We ran rVV10 on ScCsS₂ [P6₃/mmc, hexagonal] (-4.5% [11̄00] uniaxial strain, lateral dimensions fixed) (remark: without LO-TO splitting) and found that its highest-frequency Γ mode without LO–TO splitting is 368 cm⁻¹. We ran SevenNet-l3i5+D3(BJ) (machine-learned potential) on BiSeCl [Pmmn, orthorhombic] (remark: without LO-TO splitting) and found that its highest-frequency Γ mode without LO–TO splitting is 200 cm⁻¹. We ran PET-OMAD-S (machine-learned potential) on Ni3N [P6322] (-1.2% biaxial strain in the (10-10) plane) (remark: without LO-TO splitting) and found that its highest-frequency Γ mode without LO–TO splitting is 642 cm⁻¹. We ran SevenNet-0+D3(BJ) (machine-learned potential) on Nb₂TaTe₆H₃ [Cm, monoclinic] (remark: without LO-TO splitting) and found that its highest-frequency Γ mode without LO–TO splitting is 1113 cm⁻¹. When Sc2TiO5 [Cmc21] is calculated with rigid-ion Morse (force field) (remark: without LO-TO splitting), the highest-frequency Γ mode without LO–TO splitting is 959 cm⁻¹. When HgB2C8N8 [P-3m1] (+3% biaxial strain in the (0001) plane, other dimensions held) is calculated with HSE06+D3 (remark: without LO-TO splitting), the highest-frequency Γ mode without LO–TO splitting is 2407 cm⁻¹. When rhombohedral perovskite AlLaO₃ (biaxial ε∥ = -1.5%, (0001) plane) is calculated with DFT (PBEsol) (remark: without LO-TO splitting), the highest-frequency Γ mode without LO–TO splitting is 783 cm⁻¹. We ran r2SCAN+rVV10 on Zr₃S₂Se₂Te₂ [P3m1, trigonal] (remark: without LO-TO splitting) and found that its highest-frequency Γ mode without LO–TO splitting is 302 cm⁻¹. We ran HSE12s on Ti2N [P-3m1] (on the lattice of Hf2N) (remark: without LO-TO splitting) and found that its highest-frequency Γ mode without LO–TO splitting is 426 cm⁻¹. We ran PET-MAD-S 1.6 (machine-learned potential) on Al₄Ir₅RuMo₂ [I4/mmm, tetragonal] (remark: without LO-TO splitting) and found that its highest-frequency Γ mode without LO–TO splitting is 389 cm⁻¹. When Pt2Mo-type Ni₂V [Immm, orthorhombic] (+3% [001] uniaxial strain, lateral dimensions fixed) is calculated with MEAM (force field) (remark: doubtful: it relaxed to a cell whose proportions differ from the given one's by over 8%; without LO-TO splitting), the highest-frequency Γ mode without LO–TO splitting is 353 cm⁻¹. We ran PET-OMat-S (machine-learned potential) on PtNi3Ge2 [P4mm] (remark: without LO-TO splitting) and found that its highest-frequency Γ mode without LO–TO splitting is 299 cm⁻¹.